Calculated properties

[Y(HO2)2(OH)(H2O)3](aq), distorted dodecahedral, singlet, ligand bound by 2 O and 2 OH, protonated at coordinated O ×2; ligand, in any protonation state: peroxide / ωB97M-V/SMD//B3LYP-D4 with no outer waters / lowest Wiberg bond order from Y to the ligand's O: 0.47 / highest Wiberg bond order from Y to the ligand's O: 0.48 / Wiberg bond order from Y to the ligand's OH: 0.25 / Wiberg index W_Y–OH: 0.54 / lowest Y–OH2 Wiberg bond index: 0.24 / largest Y–water Wiberg bond order: 0.29